Simulation summary

When D022 NbPd$_3$ is calculated with DFT (r2SCAN) (remark: doubtful: it includes the strain energy of another functional's geometry), the enthalpy of formation is -0.43 eV atom⁻¹. When YSc2N3 (space group P-3m1) is calculated with PET-MAD-S 1.6 (machine-learned potential), the enthalpy of formation is -2.10 eV atom⁻¹. We ran r2SCAN+D4 on ordered In$_{0.5}$Ga$_{0.5}$Sb (space group Pmn2$_1$) (remark: doubtful: it includes the strain energy of another functional's geometry) and found that its enthalpy of formation is -0.18 eV atom⁻¹. When ordered Zr$_{0.5}$Ti$_{0.5}$NbN$_2$ (space group C2/m) is calculated with rev-vdW-DF2 (remark: doubtful: it includes the strain energy of another functional's geometry), the enthalpy of formation is -1.53 eV atom⁻¹. When ordered Ta$_{0.5}$Nb$_{0.5}$C (space group P-6m2) is calculated with DFT (PBE) (remark: doubtful: it includes the strain energy of another functional's geometry), the enthalpy of formation is -0.47 eV atom⁻¹. When TiBiScRuO$_6$ (space group R3) is calculated with DFT (PBEsol), the enthalpy of formation is -2.16 eV atom⁻¹. When TiO2 (phase not stated) is measured, the formation enthalpy is -944.7 kJ/mol, or -3.264 eV/atom (298 K). We ran DFT (PBE) on titanium(IV) oxide(B) (space group C2/m) (remark: doubtful: it includes the strain energy of another functional's geometry) and found that its enthalpy of formation is -3.04 eV atom⁻¹. We ran DFT (PBEsol) on CaTi2O4 (space group Cmcm) (remark: doubtful: it includes the strain energy of another functional's geometry) and found that its enthalpy of formation is -3.09 eV atom⁻¹. We ran MACE-MPA-0 (machine-learned potential) on ordered Ta$_{0.25}$Nb$_{0.75}$O$_2$ (space group Pmmm) and found that its enthalpy of formation is -2.64 eV atom⁻¹. When VNbN2 (space group P-6m2) is calculated with DFT (PBEsol), the enthalpy of formation is -1.32 eV atom⁻¹. Experimentally, SnS2 (P-3m1) has a formation enthalpy of -154 kJ/mol, or -0.532 eV/atom (298 K). When 2H-SnS2 (space group P-3m1) is calculated with PBE+D3(BJ), the enthalpy of formation is -0.53 eV atom⁻¹. We ran PET-MAD-S 1.6+D3(BJ) (machine-learned potential) on Sc$_3$AlIn$_2$N$_6$ (space group Cm) and found that its enthalpy of formation is -1.35 eV atom⁻¹. When LiAgCO$_3$ (space group P2$_1$) is calculated with DFT (PBE) (remark: doubtful: it includes the strain energy of another functional's geometry), the enthalpy of formation is -1.28 eV atom⁻¹. We ran PET-OMAD-S+D3(BJ) (machine-learned potential) on a free-standing 2D crystal of AsSbSeTe$_2$ (space group R3m) (1-layer) and found that its enthalpy of formation is 0.01 eV atom⁻¹. When ordered Sn$_{0.5}$Si$_{0.5}$O$_2$ (space group I4$_1$/amd) is calculated with DFT (LDA) (remark: doubtful: it includes the strain energy of another functional's geometry), the enthalpy of formation is -2.43 eV atom⁻¹. We ran PET-OMAD-S (machine-learned potential) on ordered Si$_{0.5}$Sn$_{0.5}$ (space group P6$_3$mc) and found that its enthalpy of formation is 0.14 eV atom⁻¹. When AgW3 (space group Fm-3m) is calculated with vdW-DF-cx, the enthalpy of formation is 0.68 eV atom⁻¹. We ran SevenNet-0 (machine-learned potential) on CsRbSnBr2Cl4 (space group I-4m2) and found that its enthalpy of formation is -1.52 eV atom⁻¹. We ran PBE+D3(BJ) on a sheet of GaAlO3 (space group R3m) (1 layer) and found that its enthalpy of formation is -2.28 eV atom⁻¹. When TaGaAs (space group C2) is calculated with DFT (PBEsol), the enthalpy of formation is -0.31 eV atom⁻¹. When Ba$_4$Nb$_2$O$_9$ (space group P6$_3$/m) is calculated with DFT (LDA) (remark: doubtful: it includes the strain energy of another functional's geometry), the enthalpy of formation is -3.28 eV atom⁻¹. When GeSiN$_2$O (space group P2$_1$) is calculated with RPBE (remark: doubtful: it includes the strain energy of another functional's geometry), the enthalpy of formation is -0.86 eV atom⁻¹. We ran DFT (PBEsol) on Hf$_6$CoNi$_3$Si$_6$ (space group Cm) and found that its enthalpy of formation is -0.93 eV atom⁻¹. When ordered K$_{0.25}$Na$_{0.75}$Au$_2$ (space group P3m1) is calculated with PBE+D3 (remark: doubtful: it includes the strain energy of another functional's geometry), the enthalpy of formation is -0.18 eV atom⁻¹.